Compound; Case; Functional; Remark; Weakening of adsorption relative to the clean surface (positive if weaker) [eV]
chd adsorbed on Ir(111) precovered with 1.9 hfac per nm²; 1.61 nm² cell, chd: 1,3-cyclohexadiene, hfac: hexafluoroacetylacetonate; RPBE//rev-vdW-DF2; "the same calculation in rev-vdW-DF2 missed its lab check on clean surfaces; the clean surface's cell may differ in width"; 0.72
Al(CH3)3 adsorbed on Al-terminated RuAl(100) precovered with 1.9 dmbd per nm²; 1.61 nm² cell, dmbd: 2,3-dimethylbutadiene; rev-vdW-DF2; "this method missed its lab check on clean surfaces; the clean surface's cell may differ in width"; 0.38
Si2H6 adsorbed on Si-terminated IrSi(011) (axes b < a < c) precovered with 8.9 Cl per nm²; 1.57 nm² cell; r2SCAN+rVV10//rev-vdW-DF2; "the same calculation in rev-vdW-DF2 missed its lab check on clean surfaces; an adsorbed state may be short-lived; it may split as it lands; it binds differently on the clean surface"; 0.23
MoO2F2 adsorbed on Mo(110) with an F precoverage of 10.7 nm⁻²; surface cell area 1.12 nm²; optB88-vdW//rev-vdW-DF2; "the same calculation in rev-vdW-DF2 missed its lab check on clean surfaces; the layer rearranges into a higher form than its reference, and a lower one may exist; it may split as it lands; the layer has a lower arrangement that the search missed"; 1.02
COOH on Cp-precovered Rh(111) (1.9 Cp/nm²); surface cell area 1.57 nm²; rev-vdW-DF2; "this method missed its lab check on clean surfaces; the clean surface's cell may differ in width"; -0.09
Al(CH3)2 adsorbate on the Al-terminated θ-CuAl2(001) surface carrying 2.2 dmap nm⁻²; 1.83 nm² cell, dmap: 1-dimethylamino-2-propoxide; rev-vdW-DF2; "this method missed its lab check on clean surfaces; the surface itself rearranges; the clean surface's cell may differ in width"; 0.09
NH2 adsorbate on Ru(0001) predosed with 1.3 cod per square nanometre; 1.59 nm² cell, cod: 1,5-cyclooctadiene; optB88-vdW//rev-vdW-DF2; "the same calculation in rev-vdW-DF2 missed its lab check on clean surfaces; the clean surface's cell may differ in width"; 0.13
SiH2Cl2 adsorbed on Ru/Si-terminated CsCl-type RuSi(110) precovered with 3.1 PF3 per nm²; 0.97 nm² cell; RPBE//rev-vdW-DF2; "the same calculation in rev-vdW-DF2 missed its lab check on clean surfaces; it may split as it lands; an adsorbed state may be short-lived"; 0.85
SiHI2 adsorbed at 4.0 N(CH3)2 nm⁻² precoverage on the Si-terminated tetragonal WSi2(112) surface; surface cell area 1.24 nm²; rev-vdW-DF2; "this method missed its lab check on clean surfaces; an adsorbed state may be short-lived"; 1.06
SiH3SiHSiH3 adsorbed on silicon-terminated NbSi2(10-12) after deposition of 13.7 at./nm² of silicon; surface cell area 1.53 nm²; rev-vdW-DF2; "this method missed its lab check on clean surfaces; an adsorbed state may be short-lived; the layer has a lower arrangement that the search missed"; 0.69
IrCl(CO)3 adsorbed on Al/Ir-terminated IrAl(110) precovered with 5.9 CH3 per nm²; 1.02 nm² cell; r2SCAN+rVV10//rev-vdW-DF2; "the same calculation in rev-vdW-DF2 missed its lab check on clean surfaces; an adsorbed state may be short-lived; it may split as it lands"; 0.27
Ti(N(CH3)2)2Cl2 adsorbed on Al-terminated γ-TiAl(110) precovered with 3.7 CH3CH(CH2)CH3 per nm²; surface cell area 1.37 nm²; rev-vdW-DF2; "this method missed its lab check on clean surfaces; the surface itself rearranges; may include a further rebuilding of the surface; it binds differently on the clean surface"; 1.78
Ni(CH2CHCH2)Cp adsorbed on Si-terminated NiSi2(111) precovered with 7.8 Cl per nm²; surface cell area 1.15 nm²; RPBE//rev-vdW-DF2; "the same calculation in rev-vdW-DF2 missed its lab check on clean surfaces; it binds differently on the clean surface"; 0.43
SiH2Cl2 adsorbed on silicon-terminated RhSi(011) with the MnP structure (lattice axes b < a < c) and a precoverage of 12.6 Si per nm²; surface cell area 1.58 nm²; optB88-vdW//rev-vdW-DF2; "the same calculation in rev-vdW-DF2 missed its lab check on clean surfaces; an adsorbed state may be short-lived; the search may have missed a lower arrangement of the layer"; 0.03
SiH2I2 on Si-terminated Mo3Si(110) with a preadsorbed N(CH3)2 density of 3.7 × 10¹⁴ cm⁻²; surface cell area 1.35 nm²; rev-vdW-DF2; "this method missed its lab check on clean surfaces; the layer rearranges into a higher form than its reference, and a lower one may exist; an adsorbed state may be short-lived; it may split as it lands; the search may have missed a lower arrangement of the layer"; 0.57
Ni(CH2CHCH2)2 adsorbed on Al/Ni-terminated NiAl(110) precovered with 12.8 Al per nm²; 0.94 nm² cell; rev-vdW-DF2; "this method missed its lab check on clean surfaces; the surface itself rearranges; it binds differently on the clean surface"; -1.03
Si2Cl6 adsorbed on Co/Si-terminated CoSi(100) precovered with 1.3 iPr-amd per nm²; 1.56 nm² cell, iPr-amd: N,N'-diisopropylacetamidinate; optB88-vdW//rev-vdW-DF2; "the same calculation in rev-vdW-DF2 missed its lab check on clean surfaces; an adsorbed state may be short-lived; the clean surface's cell may differ in width"; 0.22
SiH2I2/Si-covered δ-Ni2Si(100) (b < a < c, Ni-terminated, 13.4 Si/nm²); surface cell area 1.05 nm²; r2SCAN+rVV10//rev-vdW-DF2; "the same calculation in rev-vdW-DF2 missed its lab check on clean surfaces; an adsorbate has partly split; an adsorbed state may be short-lived; it may split as it lands; it binds differently on the clean surface"; 2.22
SiH2Cl2 adsorbate on a C54-type TiSi2(111) slab with Si termination and 10.3 preadsorbed CH3 per nm²; surface cell area 1.36 nm²; RPBE//rev-vdW-DF2; "the same calculation in rev-vdW-DF2 missed its lab check on clean surfaces; the surface itself rearranges; the layer rearranges into a lower form than its reference; an adsorbed state may be short-lived; the layer has a lower arrangement that the search missed; may include a further rebuilding of the surface; it binds differently on the clean surface"; -0.19
MoF6 adsorbed on Si-terminated tetragonal MoSi2(112) precovered with 6.5 Cl per nm²; 1.24 nm² cell; r2SCAN+rVV10//rev-vdW-DF2; "the same calculation in rev-vdW-DF2 missed its lab check on clean surfaces; the surface itself rearranges; the layer rearranges into a higher form than its reference, and a lower one may exist; a ligand has nearly left the adsorbed molecule; may include a further rebuilding of the surface"; 1.70
Ni(EtCp)2 adsorbed on Ni/Si-terminated NiSi(111) precovered with 7.8 Ni per nm²; surface cell area 1.54 nm²; RPBE//rev-vdW-DF2; "the same calculation in rev-vdW-DF2 missed its lab check on clean surfaces; an adsorbate's ring lies on the surface, and has nearly left its metal; it binds differently on the clean surface"; 0.54
Al(CH3CH(CH2)CH3)3 adsorbed on Al/Sc-terminated Al3Sc(111) precovered with 6.9 Br per nm²; surface cell area 2.03 nm²; rev-vdW-DF2; "this method missed its lab check on clean surfaces; it binds differently on the clean surface"; 0.80
Al(CH3)2Cl on Al/Co-terminated CoAl(110) in the presence of preadsorbed PF3 (3.3 × 10¹⁴ cm⁻²); surface cell area 0.91 nm²; optB88-vdW//rev-vdW-DF2; "the same calculation in rev-vdW-DF2 missed its lab check on clean surfaces; an adsorbate has partly split; an adsorbed state may be short-lived; it may split as it lands"; 0.28